First-principles data

dissociative ionization of gaseous SnH2(NH3) by electron impact to give SnH2 + NH3⁺ + 2 e⁻
functional: CCSD(T)//ωB97X-D3(BJ)
remark: not checked against measurements
thermochemical threshold Eth(0 K): 10.92 eV

W [Im-3m, No. 229], Zn solute–vacancy exchange jump into a neighboring W site, hop length 2.74 Å, hop vector (0.5, 0.5, 0.5) in units of the lattice vectors a, b, c
functional: PBEsol + a wind-force scattering model
remark: the same calculation in r2SCAN missed its lab check; the calculated sign isn't robust; its sign is often wrong in transition metals
electromigration wind-force coefficient K, Z*_wind × ρ, with j parallel to the jump vector (negative = force in the direction of electron flow): 0.000 micro-ohm cm

SiO2-covered Si3N4, N atom (bonded to 3 Si at 1.70 to 1.74 Å; 1.1 Å into the amorphous SiO2 from the interface) in a stack
functional: r2SCAN ΔSCF on HSE06 geometries
remark: atoms' shifts narrowly missed their lab check; one small model of the interface; includes this model's interface dipole
N 1s XPS peak shift towards higher binding energy from the average position inside the amorphous Si3N4: 0.29 eV

gas-phase reaction Zr(NEtMe)4 → Zr(NEtMe)3 + NEtMe
functional: a collision-limit estimate on PBE0-D3(BJ)
remark: not checked against measurements
log10 of an upper bound on the high-pressure rate constant in s⁻¹ at 200 °C: -18.6
log10 of an upper bound on the high-pressure rate constant in s⁻¹ at 300 °C: -11.8
log10 of an upper bound on the high-pressure rate constant in s⁻¹ at 400 °C: -7.0

amorphous indium-zinc oxide (1:3 In:Zn), Zn atom (bonded to 4 O; to 5 O without the defect; 3.37 Å from the defect) at interstitial H (charge +1; as a hydroxyl; nearest metals Zn at 2.2 Å, Zn at 2.3 Å, In at 2.7 Å, In at 2.8 Å and Zn at 2.9 Å)
functional: r²SCAN
remark: such values missed their lab check; a learned potential made the glass
⁶⁷Zn quadrupole coupling constant (C_Q): -28.0 MHz
electric field gradient asymmetry parameter: 0.69

adsorbed O atom on the bare (110) surface of InP, adsorbate density 0.68 nm^-2
functional: r2SCAN+rVV10
remark: this method missed its lab check
ΔE_ads (negative means binding): -4.54 eV
Ead referenced to 0.5 O2: -1.71 eV

substitutional N on the O site in amorphous In-Ga-O (In:Ga = 3:1), n-type limit (EF at the CBM), chemical potentials set by ½N2 and ½O2, original first shell of the O site: Ga at 1.95 Å, In at 2.14, 2.26 and 2.45 Å
functional: DD-PBE0
remark: a learned potential made the glass; not checked against measurements, and a related check on crystals missed; a single hole may be bound too weakly; one site in one model
E^f (q = 0): 5.03 eV

aqueous reaction H15FSi10 (SMILES F[Si]12[SiH2][SiH]3[SiH2][SiH]([SiH2][SiH]([SiH2]3)[SiH2]1)[SiH2]2) + H2O → H17FOSi10 (SMILES O[Si]1(F)[SiH2][SiH]2[SiH2][SiH]([SiH3])[SiH2][SiH]([SiH2]2)[SiH2]1), solutes in molecular (undissociated) form, 1 M in pure water, implicit solvation only
functional: PBE0-D3(BJ)/SMD//B3LYP-D4
remark: checked against only a few measurements
ΔrG(25 °C): -38.3 kJ/mol

bare Si(111), with adatoms and rest atoms (2×2), Cl atom (in Cl3Hf; bonded to Hf; one of 3 alike) of reacted HfCl4 (split into Cl3Hf (on Si) and Cl (on Si)), 0.65 nm⁻² coverage
functional: r2SCAN ΔSCF on r2SCAN+rVV10 geometries
remark: its lab check passed, but had no case like this; the real surface's full reconstruction is left out; other products may be lower
Cl 2p3/2 binding energy (referenced to the vacuum level of the adsorbate-free surface, calibrated to one measured line): 203.37 eV

attack of aqueous HF on Ge(SiH3)2(OH)–H (molecular model of SiGe) with Ge–H bond rupture, extra explicit waters: 3, etchant: 1 M, mechanism: associative
functional: ωB97M-V/C-PCM//B3LYP-D4
remark: this method missed its lab check; ωB97M-V's barriers for Ge and SiGe are far above those from measured etch rates
largest free energy barrier at 25 °C measured from the reactants or any preceding minimum: 133.0 kJ/mol
common logarithm of the transition-state theory (TST) rate per bond per second in 1 molar etchant at 25 °C: -10.5

Al(C2H5)* → Al* + C2H5* on the Al/Rh-terminated RhAl(110) surface
functional: optB88-vdW//rev-vdW-DF2
remark: this method puts whole depositions too far uphill
ΔE_rxn (species adsorbed separately): 0.92 eV

the gas-phase abstraction Nb((CH3)3CN)(N(CH3)2)3 + H → Nb((CH3)3CN)(CH3NCH2)(N(CH3)2)2 + H2
functional: transition-state theory with Eckart tunneling on ωB97M-V//ωB97X-D3(BJ)
remark: not checked against measurements
log10(k∞/k_coll) at 100 °C: -3.7
log10(k∞/k_coll) at 200 °C: -3.3
log10(k∞/k_coll) at 300 °C: -3.1
log10(k∞/k_coll) at 400 °C: -2.9